Calculated properties

We ran hybrid DFT (HSE06) on a Ni3Fe(110) slab in P4/mmm (3.5 Å film) (remark: doubtful: it includes the strain energy of another functional's geometry) and found that its surface energy is 1.66 J/m².
We ran HSEsol on a neutral Al-on-Pd antisite (12-fold site) in Pd3Al in P4/mbm (32-atom cell) and found that its density of states within about 0.4 eV of the Fermi level is 0.261 states/eV per atom.
We ran r2SCAN+rVV10 on the (110) surface of V4MoMn5 in P4/mmm (4.0 Å film) (remark: doubtful) and found that its density of states within about 0.2 eV of the Fermi level is 1.089 states/eV per atom.
When a neutral nitrogen vacancy in Ti6N in P-31m (28-atom cell) is calculated with SG4, the density of states within about 0.4 eV of the Fermi level is 1.038 states/eV per atom.
We ran r2SCAN+SOC on a Sc4GaGeC2(11-20) slab in P-6m2 (8.2 Å film) (remark: doubtful) and found that its density of states within about 0.2 eV of the Fermi level is 0.310 states/eV per atom.
When InAl2P2As in I-4m2 is calculated with hybrid DFT (HSE06), the formation energy is -0.56 eV per atom.
When substitutional aluminum on the niobium site in lithium niobite (LiNbO2) (1 in 8) is calculated with RS-DDH, the theoretical gap between filled and empty levels is 0.614 eV.
When a TiMnO4(001) slab in P2/c (7.3 Å film) is calculated with r2SCAN+rVV10 (remark: not the ground state), the largest spin moment on one atom is 2.581 μB.